Relaxed structures from a DFT study of these cases:
- an O vacancy with added 2 H near the interface of amorphous HfO2 on amorphous SiO2
- an O vacancy near the interface of amorphous HfO2 on amorphous SiO2

They can include metastable forms and reference structures, such as a clean host or a free molecule. Learned potentials proposed many of the starting structures, and made any amorphous part.

A periodic cell (H2Hf40O149Si35, charge +1, net moment 1 μB), relaxed in r2SCAN:
226
Lattice="11 0 0 0 11 0 0 0 24.3671" pbc="T T T"
O 7.02 3.71 0.116
Si 7.977 2.389 0.216
Hf 8.048 7.366 0.157
Hf 3.322 10.767 0.205
O 1.22 3.263 0.561
O 0.82 8.729 0.582
O 7.001 1.267 0.936
Hf 4.355 7.615 0.891
O 9.309 2.812 1.087
Hf 10.619 4.61 1.149
O 1.652 0.274 1.264
O 6.27 8.031 1.255
O 8.745 5.815 1.448
O 9.042 8.722 1.409
Hf 10.828 10.413 1.382
Hf 7.26 10.089 1.479
O 3.991 0.898 1.852
O 3.436 9.277 1.859
O 9.013 0.162 1.968
Hf 2.244 2.109 2.059
O 0.667 5.877 2.283
O 4.169 3.378 2.506
O 3.459 6.715 2.458
Hf 5.663 1.958 2.671
O 0.178 1.389 2.913
O 5.824 10.799 2.912
O 7.385 3.015 2.958
O 0.209 9.15 3.002
Hf 9.255 1.887 3.104
Hf 7.914 4.97 3.15
O 9.827 4.138 3.228
Hf 1.637 7.642 3.177
O 7.572 9.196 3.323
O 1.526 3.469 3.4
Hf 9.344 8.307 3.415
Hf 3.715 10.458 3.479
Hf 4.022 5.094 3.643
O 5.991 5.517 3.576
O 2.566 1.028 3.914
Hf 0.409 4.993 4.326
O 8.347 6.676 4.269
O 8.204 0.613 4.371
O 10.938 7.112 4.407
O 2.752 8.764 4.436
O 5.431 1.685 4.624
O 2.214 5.985 4.578
Hf 6.652 10.162 4.838
Hf 1.141 1.98 4.988
O 10.032 2.334 5.151
O 4.655 10.21 5.213
O 3.913 3.888 5.302
O 9.326 9.103 5.329
O 7.643 4.436 5.396
O 6.138 8.21 5.366
O 4.507 6.295 5.539
Hf 6.572 6.273 5.6
O 0.325 0.174 5.744
O 1.31 3.876 5.821
O 10.204 5.3 6.03
Hf 9.237 0.314 6.077
Hf 4.114 8.372 6.082
Hf 9.88 7.322 6.214
Hf 4.513 2.202 6.311
Hf 9.07 3.625 6.498
O 2.474 1.621 6.602
Hf 2.8 5.159 6.554
O 7.333 10.644 6.682
O 8.061 6.83 6.994
O 8.434 1.833 7.137
O 0.469 8.081 7.173
Hf 0.855 10.123 7.319
O 3.183 7.022 7.43
O 2.782 9.679 7.369
O 4.936 0.599 7.509
O 5.97 2.928 7.577
O 5.134 8.747 7.803
O 9.818 10.342 7.831
O 3.463 3.698 7.935
O 0.087 3.021 8.021
O 1.294 5.519 8.025
O 5.849 5.764 8.048
Hf 6.819 0.996 8.182
O 8.862 4.279 8.417
Hf 1.926 2.22 8.456
O 0.891 0.494 8.811
Hf 7.767 6.013 8.843
Hf 1.713 7.43 8.772
Hf 4.162 10.251 8.931
Hf 5.166 4.016 9.196
Hf 10.852 4.622 9.151
O 9.792 6.525 9.209
Hf 4.96 7.434 9.316
O 3.375 1.245 9.508
O 6.265 10.529 9.522
O 8.512 1.185 9.652
O 3.189 8.45 9.692
O 0.448 8.945 9.656
O 7.007 7.563 9.822
Hf 10.094 10.846 9.803
O 3.849 5.79 9.903
O 6.005 2.207 10.055
O 6.93 4.621 10.16
O 1.451 3.543 10.266
O 1.081 6.277 10.507
Hf 7.999 2.906 10.607
O 9.054 9.259 10.666
Hf 10.338 7.648 10.776
O 9.901 3.695 10.851
Hf 6.999 9.332 10.929
O 4.034 3.622 10.997
Hf 4.287 1.647 11.323
Hf 2.699 5.097 11.325
O 4.031 10.538 11.261
O 10.735 0.877 11.376
O 5.149 8.197 11.427
Hf 0.372 2.65 11.753
O 9.118 6.63 12.027
Si 4.237 9.264 12.223
O 7.279 10.847 12.158
O 2.391 1.826 12.312
O 7.847 2.4 12.458
H 1.439 8.143 12.472
O 0.485 7.9 12.59
O 5.419 1.552 12.932
O 3.389 5.905 13.001
O 7.285 8.2 13.02
O 2.893 8.72 13.015
Si 6.98 1.146 13.052
O 0.881 4.073 13.132
Si 8.433 7.095 13.386
O 5.172 9.709 13.498
Si 1.942 1.405 13.814
H 0.477 1.726 13.818
O 1.984 10.845 14.085
Si 0.089 7.592 14.197
Si 6.161 8.625 14.173
O 7.764 5.924 14.264
O 9.526 7.915 14.295
O 9.545 4.049 14.362
Si 4.261 6.03 14.359
O 5.335 7.263 14.395
Si 0.12 4.494 14.511
Si 2.39 9.352 14.459
O 7.439 0.862 14.579
O 4.992 4.597 14.599
O 0.357 6.085 14.612
O 2.761 2.221 14.904
O 1.071 8.581 14.974
Si 8.352 4.755 15.226
O 7.033 9.324 15.346
O 3.47 9.293 15.634
O 3.395 6.319 15.72
O 7.141 3.846 15.805
Si 7.615 10.815 15.773
O 0.624 3.832 15.878
Si 5.524 3.936 15.99
O 4.896 2.472 16.309
O 9.152 10.888 16.312
Si 3.352 2.019 16.408
O 9.147 5.409 16.467
O 3.053 0.515 16.869
O 0.246 1.415 16.894
O 6.734 0.272 17.038
Si 3.342 9.962 17.114
Si 0.838 2.92 17.192
O 4.974 4.865 17.214
Si 4.124 6.257 17.183
O 2.445 2.912 17.407
O 5.24 7.41 17.413
Si 9.943 0.646 17.518
O 4.69 9.887 17.915
Si 8.876 5.725 18.025
O 2.29 9.114 17.986
O 7.527 6.541 18.137
Si 6.144 10.404 18.248
O 9.095 1.816 18.287
O 3.017 6.53 18.329
O 0.114 3.465 18.53
O 6.994 9.054 18.542
O 10.111 6.596 18.558
Si 6.384 7.548 18.559
O 10.322 10.565 18.658
O 8.665 4.355 18.842
Si 9.637 3.109 19.124
Si 2.534 7.912 19.067
O 6.004 0.332 19.531
O 1.149 7.64 19.775
Si 10.616 7.247 19.94
O 5.848 7.137 20.03
O 3.589 8.39 20.21
Si 9.858 10.205 20.176
O 9.803 8.599 20.313
O 8.401 10.802 20.515
O 9.66 2.873 20.733
Si 7.005 0.565 20.752
O 7.181 2.153 20.859
O 10.464 6.151 21.124
Si 4.691 7.571 21.082
O 10.911 10.89 21.195
Si 8.348 2.891 21.691
O 3.926 6.286 21.695
O 6.29 0.009 22.077
O 7.828 4.368 22.071
O 5.406 8.512 22.215
Si 0.43 0.338 22.65
O 0.987 1.876 22.595
O 1.032 7.509 22.633
O 5.203 4.239 22.676
Si 10.674 6.567 22.68
O 2.592 4.121 22.765
Si 3.871 5.153 22.871
Si 6.133 9.726 23.015
O 1.731 10.288 22.965
O 8.528 2.057 23.082
Si 6.675 4.656 23.189
O 9.43 7.434 23.166
Si 1.98 2.806 23.498
O 6.734 6.191 23.604
Si 1.598 8.68 23.558
O 10.806 5.316 23.702
O 3.199 8.618 23.832
O 7.513 9.338 23.771
O 10.445 0.038 23.863
O 3.116 1.795 24.071
O 3.917 5.934 24.277
O 5.274 10.222 24.319

A periodic cell (H2Hf40O149Si35, charge +1, net moment 1 μB), relaxed in r2SCAN:
226
Lattice="11 0 0 0 11 0 0 0 24.3671" pbc="T T T"
O 7.053 3.707 0.077
Hf 8.042 7.369 0.144
Si 7.999 2.382 0.19
Hf 3.316 10.769 0.242
O 1.213 3.28 0.578
O 0.809 8.721 0.57
O 7.029 1.266 0.929
Hf 4.337 7.605 0.911
O 9.312 2.812 1.091
Hf 10.612 4.623 1.163
O 6.251 8.017 1.223
O 1.629 0.269 1.296
O 9.047 8.729 1.399
Hf 10.816 10.378 1.369
O 8.721 5.845 1.492
Hf 7.263 10.1 1.475
O 3.981 0.898 1.889
O 3.438 9.283 1.893
O 9.023 0.151 1.989
Hf 2.224 2.112 2.088
O 0.65 5.888 2.305
O 4.165 3.38 2.525
O 3.442 6.706 2.482
Hf 5.652 1.96 2.722
O 0.178 1.457 2.944
O 5.837 10.803 2.937
O 7.376 3.019 2.984
O 0.197 9.13 3.009
Hf 9.244 1.892 3.105
O 9.816 4.141 3.243
Hf 7.901 4.977 3.189
Hf 1.635 7.639 3.225
O 7.538 9.131 3.291
O 1.55 3.502 3.427
Hf 9.331 8.276 3.405
Hf 3.719 10.468 3.512
O 5.97 5.489 3.639
Hf 3.989 5.077 3.672
O 2.549 1.027 3.95
O 8.336 6.658 4.328
O 8.169 0.6 4.363
Hf 0.384 5.002 4.353
O 10.909 7.11 4.43
O 2.746 8.77 4.487
O 2.187 6.001 4.609
O 5.335 1.702 4.654
Hf 6.68 10.09 4.838
Hf 1.124 1.998 5.014
O 9.989 2.344 5.189
O 4.691 10.171 5.222
O 3.873 3.887 5.334
O 9.251 9.097 5.309
O 6.149 8.166 5.446
O 7.638 4.413 5.464
O 4.472 6.294 5.577
O 0.266 0.179 5.664
Hf 6.54 6.212 5.673
O 1.274 3.895 5.843
Hf 9.194 0.343 6.073
O 10.168 5.308 6.072
Hf 4.128 8.366 6.122
Hf 9.828 7.324 6.224
Hf 4.41 2.197 6.361
Hf 9.082 3.613 6.569
Hf 2.769 5.169 6.593
O 2.397 1.614 6.657
O 7.304 10.624 6.701
O 8.344 1.837 7.135
O 8.044 6.782 7.057
O 0.449 8.095 7.137
Hf 0.826 10.136 7.223
O 2.758 9.67 7.374
O 4.886 0.53 7.508
O 3.223 7.015 7.516
O 5.889 2.862 7.636
O 9.816 10.351 7.777
O 5.095 8.774 7.889
O 0.013 3.08 8.01
O 3.415 3.716 7.953
O 1.238 5.595 7.995
O 5.823 5.755 8.07
Hf 6.763 0.939 8.193
Hf 1.812 2.263 8.595
O 8.759 4.176 8.562
O 0.916 0.421 8.768
Hf 1.675 7.488 8.771
Hf 7.769 6.046 8.933
Hf 4.014 10.341 8.931
Hf 5.102 4.006 9.246
Hf 10.861 4.694 9.191
O 9.763 6.494 9.261
Hf 4.898 7.375 9.297
O 3.414 1.309 9.489
O 8.454 1.143 9.599
O 0.414 8.967 9.626
O 6.1 10.456 9.598
O 3.197 8.498 9.695
O 6.933 7.606 9.791
Hf 10.128 10.796 9.777
O 3.848 5.772 9.954
O 6.026 2.217 10.105
O 1.487 3.745 10.184
O 6.871 4.641 10.2
Hf 8.079 2.976 10.363
O 1.084 6.347 10.492
O 9.033 9.243 10.617
O 9.934 3.62 10.854
Hf 10.408 7.681 10.901
Hf 7.046 9.348 10.985
O 3.983 3.616 11.054
Hf 4.316 1.66 11.345
O 5.136 8.307 11.285
O 3.924 10.587 11.253
O 10.557 0.761 11.44
Hf 2.617 5.114 11.406
Hf 0.465 2.455 11.575
O 9.013 6.616 11.961
O 7.396 10.945 12.107
Si 4.193 9.294 12.179
O 2.405 1.718 12.293
O 7.939 2.493 12.47
O 0.336 8.001 12.587
O 5.505 1.613 12.93
O 0.961 4.089 12.924
O 3.412 5.915 13.038
O 7.276 8.212 12.993
O 2.949 8.697 13.013
Si 7.032 1.161 13.06
H 8.553 2.957 13.086
Si 8.412 7.072 13.365
O 5.246 9.755 13.37
Si 1.894 1.311 13.785
H 0.473 1.771 13.756
O 1.775 10.754 14.036
Si 0.051 7.579 14.106
Si 6.156 8.669 14.143
O 9.513 4.01 14.22
O 7.724 5.881 14.217
Si 0.143 4.451 14.297
Si 4.282 6.056 14.382
O 5.332 7.318 14.395
O 9.463 7.828 14.354
Si 2.301 9.28 14.392
O 0.306 6.031 14.452
O 7.536 0.914 14.568
O 5.037 4.629 14.605
O 2.809 2.064 14.844
O 1.066 8.449 15.001
Si 8.369 4.746 15.179
O 7.027 9.389 15.3
O 3.42 9.371 15.549
O 0.604 3.753 15.675
O 7.178 3.805 15.76
O 3.44 6.314 15.758
Si 7.67 10.836 15.762
Si 5.557 3.92 15.975
O 4.908 2.458 16.262
O 9.209 10.854 16.282
Si 3.364 1.993 16.369
O 9.189 5.373 16.411
O 0.278 1.403 16.827
O 6.817 0.304 17.04
O 3.06 0.535 16.957
Si 0.834 2.933 17.051
Si 3.358 9.961 17.057
O 5.034 4.83 17.224
Si 4.175 6.22 17.211
O 2.44 2.97 17.271
O 5.287 7.373 17.437
Si 9.998 0.628 17.482
O 4.767 9.863 17.749
Si 8.928 5.71 17.976
O 2.362 9.076 17.962
O 7.603 6.561 18.105
O 9.131 1.794 18.236
Si 6.178 10.396 18.201
O 0.105 3.494 18.388
O 3.072 6.484 18.362
O 10.177 6.548 18.535
O 7.033 9.053 18.515
Si 6.445 7.54 18.56
O 10.387 10.572 18.64
O 8.669 4.339 18.781
Si 9.661 3.104 19.051
Si 2.588 7.888 19.055
O 5.995 0.286 19.51
O 1.198 7.624 19.764
Si 10.663 7.228 19.913
O 5.924 7.138 20.043
Si 9.892 10.195 20.146
O 3.65 8.381 20.188
O 9.848 8.587 20.261
O 8.42 10.771 20.458
Si 7.023 0.532 20.711
O 9.69 2.873 20.666
O 7.221 2.118 20.813
O 10.484 6.156 21.119
Si 4.74 7.562 21.076
O 10.915 10.885 21.197
Si 8.382 2.872 21.641
O 3.962 6.282 21.689
O 7.839 4.344 22.011
O 6.325 10.998 22.054
O 5.418 8.511 22.225
O 0.992 1.88 22.61
O 1.044 7.512 22.627
Si 0.433 0.34 22.651
O 5.22 4.229 22.663
Si 10.675 6.583 22.676
O 2.608 4.12 22.782
Si 3.895 5.149 22.867
Si 6.133 9.737 23.014
O 1.737 10.294 22.974
O 8.567 2.063 23.052
Si 6.705 4.641 23.145
O 9.435 7.459 23.157
Si 1.98 2.813 23.52
O 6.782 6.176 23.553
Si 1.603 8.684 23.555
O 10.788 5.34 23.717
O 7.508 9.349 23.785
O 10.443 0.037 23.861
O 3.199 8.623 23.858
O 3.101 1.799 24.114
O 3.945 5.932 24.274
O 5.269 10.258 24.306

A periodic cell (H2Hf40O149Si35), relaxed in r2SCAN:
226
Lattice="11 0 0 0 11 0 0 0 24.3671" pbc="T T T"
O 6.979 3.697 0.086
Si 7.947 2.386 0.199
Hf 8.037 7.362 0.16
Hf 3.3 10.792 0.205
O 1.189 3.257 0.571
O 0.75 8.757 0.558
O 6.984 1.272 0.949
Hf 4.328 7.645 0.888
O 9.279 2.82 1.065
Hf 10.599 4.63 1.163
O 6.249 8.028 1.245
O 1.639 0.277 1.262
O 9.023 8.72 1.425
Hf 10.807 10.429 1.396
O 8.728 5.828 1.478
Hf 7.251 10.09 1.498
O 3.976 0.92 1.858
O 3.418 9.292 1.885
O 8.989 0.166 1.99
Hf 2.21 2.107 2.077
O 0.668 5.884 2.295
O 4.176 3.409 2.517
O 3.469 6.734 2.467
Hf 5.656 1.979 2.677
O 0.162 1.394 2.882
O 5.827 10.809 2.928
O 7.38 3.034 2.976
O 0.216 9.152 3.007
Hf 9.249 1.903 3.111
O 9.834 4.139 3.233
Hf 7.919 4.99 3.209
Hf 1.659 7.657 3.219
O 7.563 9.184 3.342
O 1.514 3.46 3.418
Hf 9.35 8.309 3.44
Hf 3.733 10.476 3.497
O 6.01 5.543 3.624
Hf 4.051 5.121 3.661
O 2.552 1.026 3.927
Hf 0.422 5.004 4.341
O 8.375 6.687 4.323
O 8.213 0.626 4.391
O 10.96 7.125 4.428
O 2.779 8.778 4.475
O 5.407 1.699 4.625
O 2.233 5.999 4.583
Hf 6.682 10.164 4.87
Hf 1.163 2.007 5.032
O 10.048 2.352 5.169
O 4.689 10.222 5.229
O 3.939 3.907 5.308
O 9.338 9.111 5.346
O 7.668 4.45 5.433
O 6.179 8.218 5.451
O 4.522 6.324 5.567
O 0.339 0.194 5.727
Hf 6.596 6.268 5.71
O 1.343 3.905 5.827
O 10.223 5.312 6.042
Hf 9.252 0.339 6.102
Hf 4.161 8.408 6.13
Hf 4.521 2.23 6.329
Hf 9.915 7.335 6.251
Hf 9.103 3.641 6.548
O 2.491 1.659 6.638
Hf 2.837 5.191 6.577
O 7.358 10.656 6.713
O 8.117 6.835 7.056
O 0.537 8.115 7.15
O 8.442 1.849 7.163
Hf 0.889 10.155 7.299
O 2.831 9.741 7.371
O 4.96 0.605 7.538
O 3.274 7.044 7.496
O 5.999 2.921 7.552
O 9.881 10.378 7.83
O 3.506 3.735 7.938
O 5.154 8.815 7.875
O 0.113 3.056 8.012
O 1.327 5.576 7.973
O 5.929 5.799 8.038
Hf 6.846 1.013 8.249
Hf 1.944 2.285 8.527
O 8.875 4.281 8.459
O 0.996 0.5 8.807
Hf 1.742 7.472 8.787
Hf 7.873 6.077 8.954
Hf 4.103 10.394 8.952
Hf 5.238 3.991 9.225
Hf 10.911 4.675 9.167
O 9.885 6.556 9.199
Hf 4.982 7.415 9.276
O 3.461 1.359 9.538
O 8.548 1.144 9.648
O 6.178 10.479 9.593
O 3.26 8.515 9.663
O 0.504 8.971 9.652
O 7.002 7.657 9.763
Hf 10.185 10.841 9.827
O 3.926 5.801 9.919
O 6.134 2.233 9.998
O 6.967 4.665 10.184
O 1.47 3.618 10.268
O 1.169 6.284 10.446
Hf 8.105 2.942 10.55
O 9.145 9.274 10.697
O 9.951 3.795 10.831
Hf 10.476 7.653 10.897
O 4.13 3.639 11.002
Hf 7.122 9.374 10.993
O 3.97 10.599 11.187
O 10.795 0.95 11.312
Hf 2.752 5.099 11.339
O 5.17 8.335 11.26
Hf 4.239 1.659 11.514
O 8.947 6.623 11.796
Hf 0.353 2.716 11.883
O 2.337 2.125 12.201
Si 4.209 9.317 12.152
O 7.444 10.898 12.172
O 8.155 2.416 12.415
O 0.416 7.618 12.61
O 5.686 1.755 12.832
O 7.267 8.193 12.931
O 2.904 8.785 12.936
Si 7.198 1.24 13.023
O 3.409 5.934 13.018
O 0.791 4.193 13.222
Si 8.372 7.004 13.236
H 3.596 0.726 13.349
O 5.249 9.761 13.35
Si 2.159 1.274 13.649
H 0.624 1.802 13.654
O 1.523 10.796 13.885
O 7.649 5.808 14.044
Si 6.181 8.68 14.097
Si 0.043 7.477 14.164
O 9.437 7.721 14.231
Si 2.174 9.384 14.279
Si 4.271 6.098 14.377
O 5.338 7.342 14.363
O 9.509 4.095 14.539
O 7.56 0.939 14.574
O 4.975 4.649 14.605
Si 0.094 4.506 14.655
O 0.329 6.075 14.885
O 0.969 8.54 14.927
O 2.588 2.098 14.976
Si 8.24 4.839 15.213
O 7.074 9.384 15.242
O 3.288 9.483 15.446
Si 7.692 10.838 15.728
O 7.098 3.85 15.796
O 3.493 6.404 15.787
O 0.554 3.79 16.015
Si 5.484 3.898 15.955
O 4.887 2.412 16.161
O 9.224 10.826 16.279
Si 3.35 1.974 16.391
O 8.78 5.748 16.438
O 0.342 1.308 16.944
O 6.814 0.245 17.018
O 3.199 0.522 17.042
Si 3.364 9.939 16.988
O 4.891 4.72 17.234
Si 4.244 6.213 17.227
Si 0.898 2.825 17.251
O 2.504 2.897 17.421
O 5.557 7.143 17.424
Si 10.018 0.544 17.504
O 4.818 9.635 17.561
O 2.36 9.119 17.949
Si 8.915 5.72 18.041
Si 6.159 10.281 18.12
O 9.147 1.688 18.285
O 3.204 6.606 18.397
O 10.271 6.458 18.503
O 7.069 8.992 18.497
O 8.779 4.218 18.585
O 10.353 10.451 18.649
O 0.216 3.28 18.65
Si 6.503 7.484 18.692
O 7.734 6.499 18.753
Si 9.679 2.998 19.09
Si 2.59 7.964 19.068
O 5.904 0.147 19.447
O 1.197 7.625 19.736
Si 10.676 7.179 19.891
O 5.779 7.237 20.11
Si 9.828 10.12 20.149
O 3.551 8.499 20.279
O 9.823 8.511 20.273
O 8.341 10.685 20.435
Si 6.93 0.433 20.651
O 9.56 2.842 20.703
O 7.108 2.024 20.776
O 10.511 6.117 21.112
Si 4.611 7.619 21.145
O 10.809 10.86 21.214
Si 8.232 2.811 21.63
O 3.829 6.313 21.694
O 7.693 4.288 21.986
O 6.232 10.913 22.004
O 5.332 8.46 22.351
Si 0.367 0.347 22.644
O 0.933 1.886 22.584
O 1.008 7.533 22.625
O 5.126 4.267 22.685
Si 10.661 6.573 22.665
O 2.526 4.14 22.778
Si 3.797 5.182 22.873
O 1.681 10.313 22.948
O 8.438 2.023 23.048
Si 6.103 9.711 23.043
O 9.397 7.423 23.138
Si 6.622 4.64 23.162
Si 1.931 2.808 23.495
O 6.754 6.166 23.588
Si 1.549 8.715 23.551
O 10.79 5.342 23.717
O 7.496 9.346 23.785
O 10.408 0.075 23.886
O 3.145 8.667 23.857
O 3.082 1.799 24.041
O 3.865 5.973 24.273
O 5.262 10.254 24.339

A periodic cell (H2Hf40O149Si35, charge +4), relaxed in r2SCAN:
226
Lattice="11 0 0 0 11 0 0 0 24.3671" pbc="T T T"
Si 7.869 2.43 0.126
O 6.867 3.723 0.1
Hf 7.939 7.402 0.067
Hf 3.157 10.813 0.146
O 0.64 8.712 0.409
O 1.069 3.302 0.544
Hf 4.267 7.698 0.826
O 6.937 1.286 0.903
O 9.214 2.865 0.978
Hf 10.554 4.719 1.06
O 1.478 0.311 1.211
O 6.186 8.103 1.245
Hf 10.694 10.342 1.166
O 8.679 5.862 1.356
O 8.962 8.753 1.353
Hf 7.198 10.112 1.441
O 3.9 0.914 1.778
O 9.003 0.215 1.927
O 3.213 9.271 1.875
Hf 2.166 2.155 1.976
O 0.638 5.965 2.24
O 4.195 3.423 2.417
Hf 5.636 1.992 2.535
O 3.463 6.785 2.462
O 0.188 1.675 2.935
O 7.347 3.067 2.902
O 0.187 9.199 2.893
O 5.747 10.818 2.857
Hf 9.234 1.974 2.991
Hf 7.874 5.019 3.037
O 9.809 4.214 3.145
Hf 1.655 7.75 3.127
O 7.569 9.3 3.315
O 1.666 3.616 3.379
Hf 9.339 8.389 3.376
Hf 3.667 10.506 3.428
Hf 4.012 5.122 3.542
O 5.976 5.586 3.508
O 2.538 1.078 3.833
Hf 0.412 5.081 4.237
O 8.324 6.737 4.198
O 8.2 0.723 4.335
O 10.956 7.197 4.371
O 5.507 1.685 4.542
O 2.714 8.827 4.5
O 2.233 6.036 4.586
Hf 6.629 10.303 4.779
Hf 1.127 2.11 4.864
O 9.974 2.476 5.178
O 4.622 10.298 5.199
O 3.972 3.938 5.271
O 9.333 9.152 5.313
O 7.558 4.495 5.354
O 6.178 8.337 5.382
O 0.257 0.309 5.543
O 4.561 6.377 5.501
Hf 6.634 6.373 5.504
O 1.306 3.899 5.859
O 10.179 5.349 5.878
Hf 9.212 0.507 6.029
Hf 4.182 8.44 6.04
Hf 4.609 2.246 6.175
Hf 9.906 7.388 6.168
O 2.551 1.595 6.431
Hf 9.003 3.786 6.448
Hf 2.857 5.241 6.456
O 7.314 10.836 6.649
O 8.136 6.787 7.015
Hf 0.891 10.238 7.029
O 0.493 8.238 7.082
O 8.552 1.954 7.287
O 2.766 9.636 7.434
O 6.048 2.975 7.492
O 3.418 7.021 7.515
O 4.908 0.727 7.594
O 1.285 5.764 7.784
O 5.184 8.904 7.799
O 9.884 10.412 7.751
O 3.519 3.777 7.937
O 6.019 5.801 8.136
Hf 6.876 1.079 8.21
Hf 2.121 2.193 8.276
O 9.267 4.497 8.37
O 0.992 0.5 8.579
Hf 1.853 7.736 8.598
O 0.486 3.108 8.67
Hf 4.178 10.367 8.93
Hf 8.007 6.06 8.954
Hf 5.263 4.111 9.121
Hf 0.169 4.965 9.155
O 9.979 6.751 9.235
Hf 5.123 7.465 9.186
O 6.257 10.491 9.523
O 3.318 1.307 9.622
Hf 10.251 10.845 9.645
O 7.139 7.724 9.681
O 3.381 8.56 9.682
O 0.545 9.125 9.717
O 8.525 1.132 9.843
O 5.949 2.192 9.952
O 4.17 5.867 9.967
O 7.169 4.461 10.092
O 1.383 6.541 10.205
O 9.247 9.406 10.805
Hf 7.849 2.739 10.94
O 3.977 3.704 10.928
Hf 10.583 7.725 10.893
Hf 7.206 9.405 10.93
O 1.22 4.173 11.006
Hf 4.381 1.795 11.229
O 5.324 8.367 11.192
O 4.1 10.648 11.24
H 1.188 0.396 11.343
O 0.338 0.854 11.252
Hf 2.845 5.436 11.359
O 8.966 6.583 11.612
O 9.64 3.12 11.719
Hf 0.488 2.744 12.089
Si 4.314 9.276 12.089
O 6.952 10.921 12.241
O 2.531 1.962 12.453
O 0.612 6.99 12.488
O 6.712 2.42 12.552
O 2.941 8.667 12.715
O 7.324 8.083 12.911
Si 8.437 6.867 13.1
O 3.5 5.876 13.157
Si 6.441 1.002 13.314
O 4.73 1.153 13.374
O 5.196 9.511 13.47
Si 3.112 1.203 13.767
O 7.826 5.608 13.921
O 2.295 10.841 13.91
O 0.867 3.458 14.036
Si 0.186 7.253 14.018
O 9.596 7.561 14.004
Si 6.263 8.491 14.137
Si 2.381 9.229 14.155
H 1.687 3.054 14.465
Si 4.369 5.951 14.529
O 5.532 7.105 14.497
O 0.954 8.587 14.506
O 4.968 4.45 14.744
O 7.085 0.825 14.754
O 0.48 5.946 14.93
O 2.848 2.163 15.041
O 9.571 4.029 15.014
Si 0.111 4.418 15.228
O 7.182 9.254 15.228
Si 8.226 4.896 15.341
O 3.347 9.001 15.408
Si 7.683 10.716 15.795
O 3.545 6.268 15.894
O 9.262 0.023 16.038
O 7.117 3.91 15.975
Si 5.514 3.797 16.142
O 5.041 2.253 16.361
O 8.626 6.025 16.423
Si 3.502 1.808 16.548
O 0.758 3.926 16.586
O 3.265 0.251 16.688
O 0.374 1.308 16.948
Si 3.478 9.672 16.875
O 7.084 10.926 17.258
Si 9.957 0.613 17.41
O 4.798 4.548 17.387
Si 4.175 6.052 17.391
O 4.967 9.493 17.379
Si 1.029 2.664 17.591
O 2.64 2.562 17.661
O 5.479 6.957 17.677
O 2.459 8.995 17.899
Si 8.955 5.854 18.011
O 9.137 1.79 18.188
O 9.276 4.319 18.293
Si 6.185 10.04 18.25
O 10.181 6.816 18.39
O 3.048 6.443 18.474
O 10.14 10.448 18.513
O 6.963 8.745 18.82
O 7.69 6.211 18.907
Si 6.457 7.21 18.945
O 0.361 2.941 19.021
Si 9.73 3.012 19.093
Si 2.576 7.889 19.085
O 5.754 0.024 19.444
O 1.153 7.771 19.756
Si 10.616 7.351 19.854
Si 9.702 10.23 20.069
O 3.643 8.421 20.198
O 9.758 8.642 20.323
O 5.752 6.901 20.353
O 8.223 10.799 20.386
Si 6.77 0.463 20.624
O 9.314 2.976 20.641
O 6.882 2.064 20.714
O 10.742 0.025 21.034
O 10.405 6.186 20.974
Si 4.556 7.54 21.214
Si 7.997 2.875 21.562
O 3.622 6.36 21.784
O 7.471 4.341 21.97
O 6.109 10.95 22
O 5.259 8.454 22.374
Si 0.269 0.39 22.507
O 0.821 1.927 22.538
Si 10.566 6.594 22.542
O 0.912 7.554 22.489
O 2.366 4.183 22.769
O 4.95 4.288 22.754
O 1.574 10.339 22.843
Si 3.629 5.208 22.929
O 8.277 2.072 22.964
O 9.285 7.41 23.048
Si 5.992 9.745 23.027
Si 6.45 4.673 23.188
Si 1.466 8.723 23.412
Si 1.79 2.845 23.459
O 10.733 5.374 23.605
O 6.576 6.198 23.642
O 10.272 0.055 23.708
O 3.047 8.707 23.796
O 7.405 9.399 23.753
O 2.936 1.849 24.059
O 3.709 5.996 24.335
O 5.129 10.249 24.33
